[rev-vdW-DF2] atomic O on the Si-terminated tetragonal MoSi2(112) surface, the most weakly bound atom of an adsorbed layer of 9.7 O atoms/nm² (8 per cell), with the others left on the surface, most stable site (remark: the layer reconstructs the surface, and other reconstructions may be lower; metastable, as a structure with another adatom moved lies lower): wavenumber ν̃ of the lowest of three localised oxygen vibrations in a static lattice = 253 cm⁻¹, vibrational wavenumber of O in the frozen host (intermediate mode of three) = 592 cm⁻¹, O local vibrational mode (LVM) frequency, highest of three, host frozen = 656 cm⁻¹